ScCoIr2B (P4/mmm)
functional: r2SCAN
mean Bader basin volume (Sc): 9.7 Å³
mean Bader basin volume (Co): 11.9 Å³
mean Bader basin volume (Ir): 19.4 Å³
mean Bader basin volume (B): 6.1 Å³

Sr5Ir2Zn5 (C2/m, #12)
functional: r2SCAN
interband ε2 (3 eV): 9.8
interband ε2 (5 eV): 2.8

V6IrGa (Amm2)
functional: r2SCAN
field gradient Vzz (Ga): -1.63 ×10²¹ V/m²
field gradient's asymmetry (Ga): 0.82
quadrupole coupling size (Ga): 6.75 MHz
highest NQR line (Ga): 3.74 MHz

Ba3Au4Sb2 (C2/m, #12)
functional: r²SCAN+rVV10
remark: metallic, and in good metals electrons carry most of the heat
bulk over shear modulus: 2.16
longitudinal sound speed: 3.12 km/s
transverse sound speed: 1.67 km/s
mean sound speed: 1.86 km/s
Debye temperature: 179 K
minimum lattice thermal conductivity: 0.37 W/(m K)

Sr4Nb3O10(PO4) (P1, #1)
functional: r²SCAN shifted to the HSE06 gap
refractive index at 589 nm (at 20° from a): 1.99
refractive index at 589 nm (at 42° from c): 2.00
refractive index at 589 nm (at 40° from b): 2.07

Y4Cu3Sb8 (I-42m, #121)
functional: r2SCAN
states at Fermi level with spin-orbit coupling: 0.26 per eV per atom

RhAuAl2 (P4/mmm, #123)
functional: r2SCAN
mean Bader charge (Rh): -2.29 e
mean Bader charge (Au): -1.63 e
mean Bader charge (Al): 1.96 e

SrLaMg10 (Pmmm, #47)
functional: r2SCAN
mean Bader basin volume (Sr): 24.3 Å³
mean Bader basin volume (La): 31.5 Å³
mean Bader basin volume (Mg): 24.8 Å³

C12A7 (I-4, #82)
functional: r2SCAN
energy above hull: 17 meV/atom
cohesive energy: 6.16 eV/atom
density: 2.69 g/cm³
expt.: Ca12Al14O33 (cubic, I-43d): density = 2.7 g/cm³ (single crystal)

Rb2BO3 (P63/mmc)
functional: r2SCAN
mean Bader charge (Rb): 0.88 e
mean Bader charge (B): 2.40 e
mean Bader charge (O): -1.39 e

Rb3Pt2O6 (R-3, #148)
functional: r2SCAN
formation energy: -1.1 eV per atom

BaRu3Sn6 (Cmcm)
functional: r2SCAN
volume: 24 Å³ per atom

SrCuGa (P2_13, #198)
functional: r2SCAN
volume: 24 Å³ per atom

Cs3AuSe (P21/m)
functional: r²SCAN+rVV10
volume: 41 Å³ per atom

HfNbGa2 (Amm2, #38)
functional: r2SCAN
shear modulus: 74.0 GPa
Young's modulus: 190 GPa
Poisson ratio: 0.29
density: 9.82 g/cm³
hydrostatic bulk modulus: 148 GPa
universal anisotropy index: 1.5

Cu3Ni(OH)6Br2 (R-3m, #166)
functional: r²SCAN+U
nearest neighbours (O–H): 0.97 Å
nearest neighbours (Cu–O): 2.00 Å
nearest neighbours (Ni–O): 2.10 Å
nearest neighbours (H–Br): 2.18 Å

LaMgSi3 (Cmcm, #63)
functional: r2SCAN
unscreened plasma energy of free electrons: 3.76 eV
least unscreened plasma energy over polarisations: 3.12 eV
lowest plasmon: 14.50 eV
plasmonic quality −ε1/ε2 at 633 nm: 0.26
sunlight absorbed by an opaque piece: 40 %
daylight through a 10 nm film: 30 %

La4Pt3Cu (Pmm2, #25)
functional: r2SCAN
elastic constant (C11): 104 GPa
elastic constant (C12): 59.9 GPa
elastic constant (C13): 64.8 GPa
elastic constant (C22): 99.4 GPa
elastic constant (C23): 75.1 GPa
elastic constant (C33): 91.7 GPa

V2Pd5Pt5 (C2/m, #12)
functional: r2SCAN
states at the Fermi level: 1.00 per eV per atom

EuMg2OsH8 (P-3m1, #164)
functional: r²SCAN shifted to the HSE06 gap
refractive index at long wavelengths: 2.10
electronic permittivity: 4.39
refractive index at 589 nm: 2.22
birefringence at long wavelengths: 0.023
birefringence at 589 nm: 0.052
onset of direct absorption at 1 per μm: 2.48 eV

CaZnSb2 (Pnma)
functional: r²SCAN+rVV10
resistivity times mean free path along worst axis: 304 ×10⁻¹⁶ Ω m²

K2Y4Cu4S9 (C2/m)
functional: r²SCAN shifted to the HSE06 gap
calculated onset above band gap: 1.09 eV
onset of direct absorption at 10 per μm: 3.41 eV
direct absorption at 589 nm: 0.10 per μm
efficiency of an ideal solar cell 0.5 μm thick by direct absorption: 8.5 %

LaBiS3 (P2_1/m, #11)
functional: r²SCAN+rVV10
hole mass (at 11° from c): 0.71 m_e
hole mass (along b): 1.3 m_e
hole mass (at 11° from the normal to the bc plane): 6.2 m_e

Ba3Cr2H12 (P-3m1, #164)
functional: r²SCAN shifted to the HSE06 gap
refractive index at 589 nm (across c): 1.94
refractive index at 589 nm (along c): 1.92